| Formula | Space group | Case | measured | Theory | Remark | Result |
|---|---|---|---|---|---|---|
| RhErSr3O6 | R-3c | - | - | r2SCAN meta-GGA | - | vibrational free energy (50 K) 54 meV/atom; vibrational free energy (100 K) 52 meV/atom; vibrational free energy (200 K) 41 meV/atom; vibrational free energy (298 K) 21 meV/atom; vibrational free energy (600 K) -78 meV/atom; vibrational free energy (1000 K) -266 meV/atom |
| NdCsP4O12 | P2_1 | - | - | r2SCAN meta-GGA | - | elastic constant (C11) 97.8 GPa; elastic constant (C12) 35.6 GPa; elastic constant (C13) 27.8 GPa; elastic constant (C22) 90.8 GPa; elastic constant (C23) 33.8 GPa; elastic constant (C33) 78.0 GPa |
| AgCsF3 | I4/mcm | - | - | r2SCAN meta-GGA | - | mean phonon frequency (Cs) 67 cm-1; mean phonon frequency (Ag) 153 cm-1; mean phonon frequency (F) 218 cm-1 |
| half-Heusler BiNiHo | - | electrons in the conduction band | - | HSE06 hybrid DFT | - | Seebeck coefficient at 900 K (doping 1e+18 per cm³) 31 μV/K; Seebeck coefficient at 900 K (doping 1e+19 per cm³) -29 μV/K; Seebeck coefficient at 900 K (doping 1e+20 per cm³) -250 μV/K; Seebeck coefficient at 900 K (doping 1e+21 per cm³) -118 μV/K |
| ordered In0.5Al0.5S | C2/m | calculated at 300 K | - | r²SCAN+rVV10 | - | lattice thermal conductivity within one 100 nm grain (a) 0.73 W/(m K); lattice thermal conductivity within one 100 nm grain (b) 3.8 W/(m K); lattice thermal conductivity within one 100 nm grain (c) 0.74 W/(m K) |
| Ge2Ta2O7 | Cmc2_1 | - | - | r2SCAN meta-GGA | has imaginary modes; without LO-TO splitting | top optical phonon 908 cm⁻¹ |
| TiZrBa2O6 | Fm-3m | electrons in the conduction band | - | HSE06 + SOC | - | Seebeck coefficient at 600 K (doping 1e+18 per cm³) -698 μV/K; Seebeck coefficient at 600 K (doping 1e+19 per cm³) -500 μV/K; Seebeck coefficient at 600 K (doping 1e+20 per cm³) -305 μV/K; Seebeck coefficient at 600 K (doping 1e+21 per cm³) -132 μV/K |
| Ca4AsPO | I4mm | - | - | r2SCAN meta-GGA | - | elastic constant (C11) 143 GPa; elastic constant (C12) 22.7 GPa; elastic constant (C13) 31.4 GPa; elastic constant (C33) 114 GPa; elastic constant (C44) 42.7 GPa; elastic constant (C66) 43.1 GPa |
| AlAg2BSe4 | I-4 | - | - | r2SCAN meta-GGA | - | largest Pockels coefficient 2.46 pm/V; largest n3r 45.4 pm/V; largest n3r over the permittivity along the field 4.75 pm/V |
| 6H-SiC | P63mc | - | Debye temperature = 1200 K (6H, 300 K); SiC (zincblende, F-43m): zone-centre LO phonon = 962 cm⁻¹ (298 K) | r2SCAN meta-GGA | - | highest phonon frequency 978 cm-1; highest longitudinal phonon frequency at gamma 978 cm-1; mean phonon frequency 602 cm-1; Debye temperature of the mean phonon frequency 1156 K; widest phonon gap 113 cm-1; zero point energy 112.0 meV/atom |
| BaBiO(BO3) | Pnma | at 600 K | - | r2SCAN meta-GGA | - | frequency below which heat is carried in 100 nm grains (50%) 47 cm-1; frequency below which heat is carried in 100 nm grains (90%) 216 cm-1 |
| ordered ZnTe0.125Se0.875 | F-43m | - | - | r2SCAN meta-GGA | - | strongest Raman line 174 cm-1; strongest Raman line percent of area 26; strongest Raman line efficiency 24 ×10⁻⁹ per cm per sr; total Raman efficiency 93 ×10⁻⁹ per cm per sr; mean electronic permittivity 6.63 |
| D019 SnFe3 | P6_3/mmc | - | - | DFT (PBEsol) | - | resistivity at 300 K 21.0 μΩ cm |
| Cr2ScAgO8 | I-4m2 | - | - | r2SCAN meta-GGA | - | strongest Raman line 911 cm-1; strongest Raman line percent of area 29; strongest Raman line efficiency 3900 ×10⁻⁹ per cm per sr; total Raman efficiency 14000 ×10⁻⁹ per cm per sr; mean electronic permittivity 5.78 |
| La2O2Se | P-3m1 | electrons in the conduction band | - | HSE06 + SOC | - | highest power factor over relaxation time (300 K) 9.3 ×10¹⁰ W/(m K² s); highest power factor over relaxation time (600 K) 29 ×10¹⁰ W/(m K² s); highest power factor over relaxation time (900 K) 49 ×10¹⁰ W/(m K² s) |
| Mg2ZnTeO6 | R3 | - | - | r2SCAN meta-GGA | - | strongest Raman line 706 cm-1; strongest Raman line percent of area 68; strongest Raman line efficiency 410 ×10⁻⁹ per cm per sr; total Raman efficiency 600 ×10⁻⁹ per cm per sr; mean electronic permittivity 3.60 |